First-principles data

AuOCl (space group R-3)
functional: r2SCAN
quadrupole coupling size (Cl): 60.7 MHz
highest NQR line (Cl): 30.4 MHz